## bare Rh(111), surface Rh atom (bonded to 9 Rh, and to I of the adsorbate; level with the adsorbate-free surface's top heavy atom; one of 7 alike) beside reacted TiI4 (split into I3Ti (on Rh) and I (on Rh)), coverage 1.01 per nm²
r2SCAN ΔSCF on r2SCAN+rVV10 geometries results
remark: its lab check passed, but had no case like this; other products may be lower
Rh 3d5/2 binding energy (referenced to the Fermi level, calibrated to one measured line): 306.87 eV
Rh 3d5/2 chemical shift referenced to the substrate's own Rh 3d5/2 line: -0.35 eV
ΔBE_initial(Rh 3d5/2) vs. substrate peak: -0.46 eV
final-state (screening) contribution to the Rh 3d5/2 binding energy shift from the substrate line: 0.11 eV